Relaxed structures from a DFT study of Si on P's site at the P core of the 90° Shockley partial in InP (F-43m)

They can include metastable forms and reference structures, such as a clean host or a free molecule. Learned potentials proposed many of the starting structures, and made any amorphous part.

The defect in the dipole's cell (In288P287Si, net moment 1 μB), relaxed in r2SCAN:
576
Lattice="20.4103 -20.5032 0.021 22.9027 20.5032 -0.0398 0 0 16.707" pbc="T T T"
P 11.416 -10.669 0.022
P 21.136 -7.262 0.002
P 28.309 -7.261 -0.002
In 8.95 -6.375 0.015
In 23.546 -6.398 -0.001
In 30.71 -6.416 0.015
P 30.792 -3.855 -0.003
P 37.693 -3.929 0
P 8.852 -3.816 0.015
P 23.69 -3.839 -0.005
In 3.962 -2.982 0.004
In 18.928 -2.99 -0.004
P 19.351 -0.454 -0.009
In 1.115 0.429 -0.002
In 8.18 0.419 0.041
P 36.885 2.94 -0.003
P 22.073 2.989 -0.013
In 17.378 3.9 -0.008
P 17.439 6.441 0.003
P 24.601 6.419 -0.009
P 31.879 6.366 0.038
In 34.305 7.247 -0.01
In 19.833 7.283 -0.007
In 27.024 7.261 -0.005
P 12.649 9.792 -0.015
P 19.841 9.832 0.002
P 27.053 9.825 -0.008
In 15.045 10.625 0.034
In 22.236 10.694 -0.011
In 29.472 10.682 0.005
P 29.439 13.247 -0.016
P 22.182 13.252 -0.016
In 17.388 14.029 -0.003
In 24.586 14.104 -0.022
In 19.636 17.493 -0.028
P 3.548 -0.44 0.057
In 31.871 3.783 0.098
P 15.008 13.166 0.092
In 14.55 0.601 0.185
In 33.206 -3.075 0.263
P 33.972 -0.608 0.917
In 12.032 0.604 1.481
P 36.038 -0.63 1.767
P 12.747 -3.724 1.933
In 12.67 -6.307 2.031
P 30.046 -0.491 1.993
In 25.372 0.446 1.993
In 40.863 0.449 2.047
P 11.423 3.045 2.015
In 6.753 3.901 2.032
In 9.064 7.29 2.029
P 22.861 20.058 2.048
P 17.63 -17.506 2.092
In 20.036 -16.646 2.095
P 19.915 -14.092 2.093
P 27.084 -14.058 2.068
In 15.026 -13.27 2.097
In 22.319 -13.237 2.09
P 15.035 -10.688 2.093
P 22.288 -10.681 2.087
P 29.45 -10.676 2.076
In 31.861 -9.891 2.085
In 10.213 -9.769 2.115
In 17.462 -9.827 2.094
In 24.687 -9.817 2.086
P 31.846 -7.356 2.089
P 17.516 -7.259 2.099
P 24.724 -7.264 2.084
P 10.229 -7.18 2.102
In 19.943 -6.407 2.092
In 27.126 -6.416 2.081
P 27.233 -3.86 2.071
P 5.221 -3.817 2.105
P 20.095 -3.846 2.096
In 36.519 -3.146 2.109
In 22.522 -2.97 2.079
In 29.634 -3.033 2.081
In 7.643 -2.925 2.139
In 15.272 -2.942 2.059
P 15.878 -0.446 2.116
P 22.929 -0.428 2.06
In 4.78 0.435 2.129
In 18.263 0.433 2.099
P 4.393 2.979 2.071
P 18.504 2.984 2.08
P 25.707 2.993 2.062
In 35.54 3.713 2.079
In 28.169 3.82 2.064
In 20.902 3.856 2.079
In 13.787 3.95 2.051
P 35.506 6.315 2.068
P 21.005 6.411 2.083
P 28.242 6.391 2.08
P 13.841 6.478 2.082
In 30.675 7.239 2.129
In 16.249 7.265 2.094
In 23.407 7.28 2.081
P 16.248 9.806 2.118
P 23.436 9.839 2.08
P 30.703 9.823 2.095
In 18.637 10.664 2.093
In 25.847 10.695 2.079
P 18.586 13.215 2.095
P 25.81 13.259 2.071
In 20.97 14.086 2.077
In 28.225 14.124 2.075
P 20.841 16.642 2.061
In 23.226 17.51 2.051
In 34.227 -6.532 2.22
P 33.03 2.883 2.242
P 7.239 -0.383 2.252
P 34.165 -3.996 2.402
In 32.36 0.404 2.64
P 12.316 -0.428 3.872
In 28.833 0.424 4.031
In 37.094 0.425 4
In 11.631 -2.901 4.09
P 26.44 -0.437 4.127
P 39.579 -0.436 4.063
P 14.924 2.979 4.12
P 36.852 2.971 4.15
P 7.882 3.107 4.142
In 39.287 3.838 4.132
In 10.268 3.954 4.114
P 10.258 6.489 4.119
P 24.44 16.648 4.144
In 19.639 17.526 4.137
P 21.231 -17.517 4.183
In 23.627 -16.654 4.182
P 16.276 -14.104 4.18
P 23.508 -14.102 4.179
In 18.695 -13.247 4.179
In 25.901 -13.244 4.172
P 11.419 -10.682 4.194
P 18.677 -10.686 4.177
P 25.856 -10.695 4.173
In 28.253 -9.865 4.168
In 13.832 -9.774 4.172
In 21.091 -9.83 4.175
P 21.142 -7.271 4.174
P 28.251 -7.326 4.173
P 13.859 -7.186 4.152
In 30.664 -6.586 4.184
In 16.31 -6.37 4.182
In 23.548 -6.402 4.17
In 9.027 -6.249 4.192
P 30.641 -4.065 4.162
P 37.707 -3.907 4.212
P 16.427 -3.804 4.189
P 23.688 -3.846 4.165
P 9.061 -3.639 4.196
In 3.938 -2.994 4.184
In 18.896 -2.97 4.177
In 26.098 -2.984 4.157
P 3.551 -0.448 4.178
P 19.339 -0.435 4.227
In 1.142 0.436 4.157
In 14.715 0.414 4.199
In 21.776 0.439 4.173
P 29.356 2.947 4.18
P 22.083 2.989 4.163
In 17.317 3.836 4.162
In 24.506 3.858 4.152
P 17.411 6.391 4.18
P 24.614 6.421 4.163
P 31.877 6.35 4.239
In 34.307 7.231 4.162
In 12.656 7.298 4.168
In 19.807 7.252 4.171
In 27.036 7.278 4.164
P 12.642 9.833 4.173
P 19.829 9.806 4.177
P 27.078 9.849 4.163
In 15.052 10.621 4.211
In 22.224 10.678 4.17
In 29.499 10.732 4.172
P 22.175 13.235 4.165
P 29.505 13.315 4.157
In 17.394 14.043 4.191
In 24.576 14.092 4.158
In 31.853 3.766 4.326
P 15.026 13.157 4.265
In 8.35 0.595 4.37
In 32.929 -3.122 4.485
P 32.25 -0.633 5.125
In 10.866 0.599 5.673
P 30.171 -0.63 5.947
P 36.125 -0.5 6.14
In 29.59 -3.126 6.242
In 40.822 0.434 6.154
In 25.351 0.459 6.242
P 11.431 3.047 6.178
In 20.893 3.843 6.249
In 28.133 3.85 6.245
In 13.823 3.87 6.22
P 13.836 6.42 6.238
In 9.067 7.286 6.221
P 25.803 13.242 6.244
In 20.971 14.094 6.25
In 28.216 14.102 6.241
P 20.835 16.653 6.23
In 23.221 17.522 6.23
P 22.857 20.073 6.197
P 17.603 -17.516 6.264
In 20.018 -16.659 6.268
P 19.903 -14.102 6.27
P 27.085 -14.062 6.273
In 15.069 -13.226 6.269
In 22.31 -13.248 6.268
P 15.052 -10.657 6.256
P 22.278 -10.69 6.267
P 29.451 -10.675 6.26
In 31.856 -9.87 6.287
In 10.215 -9.772 6.28
In 17.478 -9.816 6.263
In 24.677 -9.827 6.259
P 17.529 -7.255 6.256
P 24.709 -7.274 6.262
P 31.845 -7.333 6.298
P 10.229 -7.182 6.277
In 19.954 -6.405 6.26
In 27.113 -6.445 6.265
In 12.669 -6.309 6.263
P 27.192 -3.893 6.26
P 5.203 -3.845 6.263
P 20.103 -3.848 6.253
P 12.738 -3.721 6.269
In 22.53 -2.977 6.255
In 36.502 -3.048 6.279
In 7.616 -2.938 6.263
In 15.244 -2.922 6.3
P 7.019 -0.44 6.315
P 22.938 -0.436 6.256
In 4.639 0.436 6.292
In 18.116 0.435 6.305
P 4.386 2.988 6.256
P 18.483 2.977 6.254
P 25.687 3.004 6.25
In 35.636 3.838 6.279
In 6.757 3.895 6.259
P 21 6.402 6.258
P 28.232 6.414 6.26
P 35.555 6.403 6.254
In 16.233 7.25 6.268
In 23.406 7.268 6.251
In 30.662 7.269 6.3
P 16.243 9.795 6.295
P 23.434 9.828 6.256
P 30.698 9.844 6.266
In 18.636 10.649 6.266
In 25.846 10.681 6.252
P 18.594 13.198 6.269
In 34.236 -6.52 6.369
P 15.65 -0.382 6.416
P 33.218 2.937 6.423
P 34.184 -3.979 6.491
In 33.839 0.456 6.833
P 10.572 -0.446 8.049
In 29.131 0.424 8.206
In 37.353 0.401 8.18
In 25.894 -13.199 8.347
P 25.874 -10.652 8.349
In 28.278 -9.814 8.346
P 13.893 -7.23 8.328
In 16.334 -6.4 8.349
P 16.48 -3.844 8.345
P 23.694 -3.837 8.347
In 18.928 -2.99 8.349
In 26.105 -2.958 8.345
In 11.273 -2.922 8.263
P 19.348 -0.454 8.343
P 39.746 -0.453 8.284
P 26.629 -0.43 8.255
In 21.757 0.442 8.326
P 36.877 2.938 8.349
P 7.933 2.986 8.324
P 22.072 2.99 8.341
P 29.394 2.973 8.307
P 14.991 3.11 8.336
In 10.29 3.905 8.278
In 17.377 3.9 8.345
In 24.494 3.864 8.34
In 39.287 3.851 8.326
P 10.255 6.445 8.301
P 24.6 6.421 8.346
In 12.657 7.255 8.325
In 19.833 7.282 8.348
In 34.305 7.251 8.346
P 12.649 9.791 8.337
P 27.054 9.826 8.347
In 22.237 10.694 8.344
P 29.44 13.247 8.338
P 22.183 13.251 8.34
In 24.587 14.103 8.333
P 24.457 16.661 8.317
In 19.633 17.494 8.325
P 21.221 -17.52 8.358
In 23.615 -16.654 8.362
P 16.28 -14.091 8.362
P 23.512 -14.097 8.356
In 18.698 -13.238 8.36
P 11.416 -10.666 8.374
P 18.675 -10.676 8.357
In 13.842 -9.803 8.352
In 21.089 -9.822 8.355
P 21.137 -7.262 8.354
P 28.304 -7.263 8.354
In 8.95 -6.375 8.369
In 23.548 -6.397 8.352
In 30.706 -6.425 8.378
P 30.781 -3.864 8.367
P 37.689 -3.928 8.357
P 8.853 -3.815 8.369
In 3.964 -2.982 8.359
P 3.55 -0.44 8.411
In 1.116 0.43 8.354
In 8.181 0.42 8.396
P 17.439 6.441 8.356
P 31.88 6.372 8.382
In 27.024 7.262 8.353
P 19.841 9.832 8.358
In 15.043 10.629 8.383
In 29.472 10.682 8.36
P 15.005 13.171 8.439
In 17.388 14.028 8.351
In 14.55 0.602 8.538
In 31.871 3.791 8.456
In 33.182 -3.072 8.656
P 33.911 -0.595 9.264
In 12.031 0.604 9.839
P 35.992 -0.631 10.099
P 12.748 -3.724 10.286
P 30.079 -0.499 10.349
In 25.377 0.445 10.338
P 17.625 -17.506 10.443
In 20.032 -16.647 10.448
P 19.913 -14.093 10.445
P 27.082 -14.061 10.421
In 22.317 -13.239 10.443
P 15.038 -10.683 10.447
P 22.286 -10.683 10.44
P 29.447 -10.681 10.429
In 31.858 -9.898 10.439
In 17.464 -9.824 10.448
In 24.685 -9.819 10.441
P 31.842 -7.367 10.445
P 24.721 -7.266 10.438
In 19.945 -6.406 10.444
In 27.123 -6.417 10.44
In 12.67 -6.307 10.384
P 27.23 -3.863 10.428
P 20.096 -3.845 10.448
In 22.523 -2.97 10.431
In 15.273 -2.941 10.412
P 22.931 -0.428 10.406
In 40.849 0.447 10.396
P 4.393 2.978 10.425
P 11.423 3.046 10.368
P 18.503 2.985 10.434
P 25.713 2.992 10.413
In 35.53 3.728 10.431
In 28.179 3.816 10.428
In 6.752 3.9 10.386
In 20.902 3.855 10.434
In 13.787 3.951 10.405
P 35.512 6.328 10.421
P 21.005 6.411 10.438
P 28.246 6.389 10.433
P 13.841 6.479 10.435
In 9.063 7.286 10.382
In 16.248 7.266 10.445
In 23.408 7.279 10.437
P 23.436 9.839 10.435
P 30.705 9.821 10.448
In 18.635 10.666 10.447
In 25.848 10.695 10.434
P 18.583 13.216 10.449
P 25.811 13.258 10.425
In 20.968 14.088 10.43
In 28.226 14.123 10.43
P 20.837 16.643 10.414
In 23.223 17.51 10.403
P 22.851 20.058 10.398
In 15.03 -13.264 10.452
In 10.214 -9.768 10.468
P 17.517 -7.257 10.452
P 10.23 -7.179 10.455
P 5.221 -3.818 10.459
In 36.493 -3.148 10.458
In 29.632 -3.031 10.462
In 7.643 -2.926 10.493
P 15.877 -0.445 10.47
In 4.781 0.434 10.484
In 18.263 0.434 10.453
In 30.68 7.236 10.484
P 16.246 9.807 10.467
In 34.222 -6.537 10.572
P 7.24 -0.383 10.606
P 33.039 2.908 10.572
P 34.153 -4.015 10.769
In 32.394 0.433 11.098
P 12.319 -0.429 12.227
In 11.632 -2.901 12.444
P 39.564 -0.435 12.41
In 28.83 0.409 12.377
In 37.067 0.422 12.358
P 21.227 -17.519 12.535
In 23.623 -16.657 12.535
P 16.277 -14.104 12.533
P 23.504 -14.106 12.532
In 25.897 -13.25 12.525
In 18.695 -13.248 12.532
P 11.421 -10.677 12.548
P 18.677 -10.687 12.53
P 25.85 -10.703 12.527
In 28.246 -9.875 12.522
In 13.834 -9.77 12.526
In 21.09 -9.832 12.529
P 21.139 -7.273 12.527
P 28.241 -7.341 12.527
P 13.861 -7.183 12.505
In 30.652 -6.592 12.538
In 16.311 -6.368 12.535
In 23.545 -6.403 12.524
In 9.027 -6.249 12.547
P 30.651 -4.088 12.518
P 16.428 -3.802 12.542
P 23.683 -3.848 12.517
In 3.937 -2.994 12.537
In 18.898 -2.97 12.529
In 26.092 -2.986 12.512
P 3.547 -0.449 12.529
P 26.429 -0.44 12.47
In 1.136 0.434 12.506
In 21.782 0.438 12.523
P 29.374 2.937 12.532
P 14.924 2.979 12.475
P 22.086 2.987 12.516
P 36.845 2.973 12.499
P 7.881 3.105 12.496
In 17.316 3.838 12.516
In 39.28 3.835 12.483
In 24.511 3.853 12.505
In 10.267 3.952 12.469
P 17.409 6.392 12.533
P 24.617 6.418 12.516
P 10.257 6.487 12.473
In 34.309 7.236 12.517
In 12.655 7.296 12.522
In 19.806 7.253 12.525
In 27.04 7.275 12.518
P 12.641 9.829 12.527
P 19.828 9.807 12.53
P 27.08 9.847 12.517
In 22.223 10.678 12.524
In 29.501 10.728 12.527
P 22.173 13.235 12.517
P 29.507 13.312 12.511
In 17.387 14.05 12.542
In 24.574 14.092 12.511
P 24.438 16.648 12.496
In 19.629 17.529 12.487
P 37.698 -3.9 12.559
P 9.062 -3.639 12.55
P 19.343 -0.435 12.579
In 14.717 0.414 12.554
P 31.882 6.351 12.593
In 15.052 10.617 12.563
P 15.025 13.149 12.615
In 8.351 0.593 12.724
In 31.881 3.762 12.685
In 32.927 -3.056 12.834
Si 32.239 -0.627 13.509
In 10.865 0.598 14.025
P 30.093 -0.634 14.33
P 36.146 -0.491 14.521
In 40.816 0.431 14.501
P 11.431 3.046 14.532
P 22.854 20.073 14.547
P 17.599 -17.517 14.616
In 20.014 -16.662 14.62
P 19.901 -14.104 14.624
P 27.083 -14.065 14.626
In 22.308 -13.251 14.622
In 15.075 -13.217 14.621
P 22.275 -10.694 14.621
P 29.45 -10.679 14.613
P 15.056 -10.65 14.61
In 31.854 -9.872 14.642
In 10.216 -9.772 14.635
In 17.481 -9.813 14.617
In 24.674 -9.831 14.613
P 17.53 -7.252 14.609
P 24.702 -7.281 14.616
P 31.846 -7.339 14.649
P 10.23 -7.182 14.632
In 27.105 -6.453 14.616
In 19.955 -6.404 14.614
In 12.669 -6.308 14.617
P 27.18 -3.906 14.613
P 5.202 -3.846 14.616
P 20.102 -3.848 14.607
P 12.739 -3.72 14.623
In 29.575 -3.127 14.576
In 22.529 -2.977 14.609
In 36.493 -3.04 14.633
In 7.615 -2.938 14.617
P 22.939 -0.438 14.61
In 4.636 0.434 14.643
In 25.355 0.456 14.593
P 4.384 2.986 14.609
P 18.484 2.977 14.607
P 25.695 3.001 14.603
In 20.894 3.842 14.601
In 28.145 3.844 14.589
In 6.755 3.893 14.612
In 13.823 3.87 14.574
In 35.643 3.852 14.635
P 13.835 6.419 14.593
P 21.001 6.402 14.61
P 28.236 6.41 14.613
P 35.565 6.416 14.607
In 9.065 7.283 14.575
In 16.232 7.25 14.623
In 23.407 7.266 14.603
P 23.434 9.827 14.608
P 30.7 9.84 14.622
In 18.633 10.652 14.618
In 25.846 10.68 14.604
P 18.59 13.201 14.619
P 25.802 13.242 14.596
In 20.968 14.096 14.602
In 28.216 14.101 14.593
P 20.832 16.654 14.579
In 23.218 17.522 14.581
In 34.241 -6.532 14.723
In 15.245 -2.922 14.654
P 7.016 -0.44 14.667
In 18.12 0.434 14.658
In 30.667 7.263 14.655
P 16.242 9.794 14.65
P 34.191 -4.006 14.82
P 15.653 -0.382 14.77
P 33.242 2.96 14.793
In 33.822 0.438 15.187
P 10.57 -0.446 16.401
In 29.104 0.419 16.521
In 37.379 0.406 16.539
In 11.272 -2.922 16.616
P 39.768 -0.453 16.645
P 26.611 -0.43 16.625
In 10.29 3.904 16.632
P 21.22 -17.52 16.71
In 23.614 -16.654 16.715
P 16.282 -14.089 16.715
P 23.512 -14.097 16.71
In 18.7 -13.237 16.715
In 25.895 -13.199 16.7
P 18.675 -10.675 16.711
P 25.876 -10.652 16.702
In 13.841 -9.804 16.706
In 21.089 -9.822 16.709
In 28.28 -9.812 16.698
P 13.893 -7.231 16.682
In 16.334 -6.4 16.703
P 16.48 -3.844 16.7
In 26.1 -2.96 16.693
In 21.761 0.441 16.681
P 7.933 2.986 16.678
P 29.391 2.968 16.663
P 14.992 3.109 16.689
In 24.496 3.862 16.689
In 39.292 3.853 16.682
P 10.255 6.445 16.656
In 12.656 7.255 16.68
P 24.455 16.661 16.668
